First-principles data

| compound | symmetry | system | functional | remark | result |
|---|---|---|---|---|---|
| methylated a-SiO$_{2}$ slab modeling SiOCH, bearing 2.8 Si-CH$_{3}$ groups and 1.4 OH groups per nm² | - | reaction O-H* + Ru(cymene)(chd) → O-Ru(cymene)(chd·H)* (Ru(cymene)(chd) = (1,3-cyclohexadiene)(p-cymene)ruthenium), lateral cell area 1.45 nm², under 10 Pa of gas | transition-state theory on rev-vdW-DF2//r²SCAN+rVV10 | this method missed its lab check on sticking probabilities; a lower path may exist; one patch of a glass that a learned potential made; the product can fall back, so it assumes a further step that takes 1 s; the slab may have a lower form | log10 of the net rate per site in s⁻¹, ignoring competing reactions (150 °C) -12.0; log10 of the net rate per site in s⁻¹, ignoring competing reactions (250 °C) -12.8; log10 of the net rate per site in s⁻¹, ignoring competing reactions (350 °C) -13.4; log10 of the net rate per site in s⁻¹, ignoring competing reactions (450 °C) -13.7 |
| gas-phase reaction OsCp2 + H2O → OsCp(OH) + CpH | - | - | r²SCAN-D4//PBE0-D3(BJ) | not checked against measurements | reaction enthalpy at 298 K 243.2 kJ/mol |
| Re at the Σ7 (321)[$\bar{1}$11] symmetric tilt grain boundary in bcc Mo | - | solute concentration at the boundary of 1 atom/0.93 nm² | r2SCAN | only its sign was checked against measurements | Rice-Wang change in the work of separation per solute atom (negative if embrittling) (solute at its most stable site on either fracture surface) 0.25 eV; change in the work of separation per area (solute at its most stable site on either fracture surface) 0.04 J/m² |
| diamond cubic elemental silicon | - | C$_\text{i}$–As$_\text{Si}$ center, charge 0, spin 1/2, about Cs symmetry, nucleus: Si with 4 Si at 2.35 to 2.36 Å, 5.38 Å from the atom with the most spin, mean of 2 alike | DD-PBE0 on HSE06 geometries | sensitive to the k-mesh; the isotropic part lacks core polarization | isotropic ²⁹Si hyperfine coupling a -9.53 MHz; axial ²⁹Si hyperfine coupling b (A∥ = a + 2b) -1.26 MHz |
| Ta (single atom) / free-standing pristine 1L 1H-WSe$_{2}$ | - | - | r²SCAN+rVV10 | not checked against measurements; the highest hop lies on one face, not in the crossing; assumes that the spin changes freely; a lower state that displaces an atom of the sheet isn't counted | barrier to pass through the sheet from its deepest site 1.06 eV |
| gaseous Mo(PF3)⁻ | - | quartet, anion of: (trifluorophosphine)molybdenum | r²SCAN-D4//ωB97X-D3(BJ) | a ground state's spin is unsure | electronic energy of the sextet relative to the quartet -0.21 eV |
| a free-standing (110) film of 8 cation layers cut from polar orthorhombic (Pca21) Hf0.5Zr0.5O2 | - | polar axis c, Hf and Zr in alternate planes, with 3 NH3 taken up on each face per 37 Å² cell | one-shot HSE06 on r²SCAN+rVV10 orbitals and geometries | not checked against measurements | surface energy (mean of both faces, relative to the crystal and free NH3 at 0 K) 0.3 J/m2; energy relative to the bulk monoclinic (P21/c) phase and free NH3 at 0 K 158.4 meV per cation; energy of the crystal that it was cut from relative to the bulk monoclinic (P21/c) phase 66.7 meV per cation; energy change from the bare film (per NH3 taken up, negative if favorable) -0.975 eV |
| amorphous 1:3:6 indium-gallium-zinc oxide | - | Zn atom (bonded to 5 O; 3.68 Å from the defect) at an O vacancy holding one H (charge -1; as H on metal; the missing O was bonded to 1 In, 1 Ga and 2 Zn; nearest metals Ga at 1.9 Å, Zn at 2.0 Å, Zn at 2.3 Å, In at 2.9 Å and Zn at 3.5 Å) | r2SCAN | such values missed their lab check; a learned potential made the glass; it may ionize in a larger cell; metals trap two of the electrons, and in HSE06 such forms are almost never as stable as charge +1; the sign means little, as η is near 1 | quadrupole coupling C_Q of ⁶⁷Zn -7.0 MHz; field-gradient asymmetry η 0.98 |
| amorphous InGaZnO$_{4}$ with a low mass density of 4.75 g cm⁻³ | - | 12 O atoms (those within 4 Å of the defect) at an O vacancy (charge 0; the missing O was bonded to 1 In, 1 Ga and 1 Zn; nearest metals In at 1.7 Å, Ga at 1.7 Å, Zn at 2.4 Å, Ga at 3.0 Å and Zn at 3.7 Å) | r2SCAN | not checked against measurements; a learned potential made the glass | mean initial-state O 1s binding-energy shift (relative to the same atoms without the defect) -0.02 eV |
| elementary step *Al(C$_{2}$H$_{5}$)(acac) → *Al(C$_{2}$H$_{5}$) + *acac on the Al/Ir termination of IrAl(110) | - | acac: acetylacetonate | harmonic transition-state theory on rev-vdW-DF2 | this method missed its lab check on barriers; the saddle has no imaginary mode on a rigid slab; the surface itself rearranges; a much lower path may exist | log10 of the forward rate constant in s⁻¹ (200 °C) -1.3; log10 of the forward rate constant in s⁻¹ (300 °C) 1.3; log10 of the forward rate constant in s⁻¹ (400 °C) 3.1; log10 of the backward rate constant in s⁻¹ (300 °C, per site at unit coverages) 7.5 |
| first transition state in the aqueous cleavage of the Si-N bond of Si(OH)3-NH2 (a cluster model of silicon nitride) by water (helped by H2PO4⁻) | - | 3 further explicit waters, etchant at 1 mol/L, associative path; at this point: Si-O forms and 2 H transfers | ωB97M-V/SMD//B3LYP-D4 | - | Si-N Wiberg bond order (bond to the leaving group) 0.44; intrinsic atomic orbital charge on the central Si 1.85 e; intrinsic atomic orbital charge on the leaving N -0.76 e; Si-O Wiberg bond order (forming bond) 0.36 |
| cyclo-CH$_{2}$CH$_{2}$CH$_{2}$CH$_{2}$CH$_{2}$CH$_{2}$CHCH adsorbed on Pt(111) | - | - | r²SCAN+rVV10//rev-vdW-DF2 | the same calculation in rev-vdW-DF2 missed its lab check | adsorption energy (negative if bound) -2.17 eV; formation energy (against CH4(g) and H2(g)) 5.56 eV |
| CoCp(CO)2 adsorbed on bare TiN(100) | - | undissociated, 0.86 molecules/nm² | r²SCAN+rVV10 | partly dissociated, with a bond stretched by over 18% | net Bader charge on the adsorbate -0.94 e; work function change on adsorption 1.11 eV |
| clean SrO-terminated (001) surface of tetragonal SrTiO$_{3}$ | - | etch step SF4(g) → F (on 2 Sr) + F (on 3 Sr and 1 Ti) + SF2 (on 2 O and 2 Sr) (SF4 breaking its S-F bond), simulation cell with a 1.21 nm² cross-section parallel to the surface | ωB97M-V//r²SCAN+rVV10 | not checked against measurements; the path starts from an adduct; the saddle covers only a later part of the step | activation barrier (from the start of the path) 0.04 eV; transition-state energy (relative to the separated reactants) -2.63 eV |
| WSi2 | I4/mmm | Ag migration by the interstitial mechanism | r2SCAN | not checked against measurements; may not be converged with the cell's size | solution energy at the highest saddle (against bulk Ag) 10.03 eV |
| dissociative electron ionisation of an isolated ReBr$_{4}$ molecule giving neutral ReBr$_{3}$, Br⁺ and 2 outgoing electrons | - | - | B2GP-PLYP-D3(BJ)//ωB97X-D3(BJ) | not checked against measurements | thermochemical threshold energy at 0 K 14.58 eV |
| bare ruthenium(0001) | - | reaction HfCp(NMe2)3 → C11H22HfN3* + H* (by C-H scission; HfCp(NMe2)3 = (cyclopentadienyl)tris(dimethylamido)hafnium) at a full inhibitor layer of 1,3-dimethylimidazol-2-ylidene (bound by IMe → C5H7N2* + ½ H2; 3.8 per nm²), less one molecule per cell,, cell footprint 1.57 nm² | r²SCAN+rVV10 | not checked against measurements; a product has no bond to the surface, and might desorb | reaction energy (from the separated reactants to the adsorbed products) -0.04 eV |
| m-hafnium(IV) oxide | - | In$_\text{Hf}$, defect charge -1, concentration 1e20 cm⁻³, carrier-phonon scattering not included | HSE06 (partly with r²SCAN force constants) + T-matrix and Boltzmann transport | the same calculation in r2SCAN missed its lab check on dopants that give free carriers; the defect's scattering is probably a little low; the host's anharmonic force constants fit less well than usual | mean phonon-defect scattering rate from the force-constant change alone (1.5 THz) 1.1 ns⁻¹; mean phonon-defect scattering rate from the force-constant change alone (2 THz) 3.9 ns⁻¹; mean phonon-defect scattering rate from the force-constant change alone (3 THz) 20 ns⁻¹; mean phonon-defect scattering rate from the force-constant change alone (4 THz) 21 ns⁻¹; mean phonon-defect scattering rate from the force-constant change alone (6 THz) 31 ns⁻¹; mean phonon-defect scattering rate from the force-constant change alone (8 THz) 49 ns⁻¹ |
| gas-phase reaction GeMe2(OH)2 → GeMe(OH)2 + Me | - | - | r²SCAN-D4//PBE0-D3(BJ) | - | bond dissociation enthalpy at 298 K 306.7 kJ/mol |
| β-Ga2O3 | C2/m | N on O's site next to a vacancy of Ga, charge -1, spin 1/2, on the Ga site with 4 O at a mean 1.84 Å and the O site with 3 Ga at a mean 1.87 Å, about C1 symmetry, nucleus: N with 1 O at 1.34 Å and 2 Ga at 1.93 to 2.12 Å, part of the defect and with the most spin | r²SCAN on HSE06 geometries | this charge is never the stable one; in a test radical the isotropic part was over 25% off the all-electron value | isotropic ¹⁴N hyperfine coupling a 51.2 MHz; axial ¹⁴N hyperfine coupling b (A∥ = a + 2b) 35.0 MHz |
| dissociation of TaFCl$_{2}$ into TaFCl and Cl in the gas phase | - | - | r²SCAN-D4//ωB97X-D3(BJ) | not checked against measurements; a ground state's spin is unsure | bond dissociation energy at 0 K 4.95 eV |
| cobalt monoaluminide (CoAl) | #221 | C$_\text{i}$, P_CH$_{4}$ = P_H$_{2}$ = 1 bar, solid solution only, compounds not considered | r2SCAN | not checked against measurements; run without spin, though r2SCAN would give the crystal moments | log10 of the solubility in C atoms per host atom (100 °C) -58.7; log10 of the solubility in C atoms per host atom (400 °C) -30.2; log10 of the solubility in C atoms per host atom (800 °C) -16.7 |
| W_4 cluster supported on a MoSe$_{2}$ monolayer | - | - | r²SCAN+rVV10 | this method missed its lab check; reactions weren't searched for, so a lower one may exist | energy of a form that breaks surface bonds, relative to the lowest intact form -1.13 eV |
| cubic diindium trioxide | - | N$_\text{i}$, charge 0, spin 1/2, about C1 symmetry, nucleus: In with 5 O at 2.11 to 2.21 Å and 1 N at 2.40 Å, 2.4 Å from the atom with the most spin | PBEsol on HSE06 geometries | - | net spin on the atom (in its Voronoi cell) 0.033 electrons |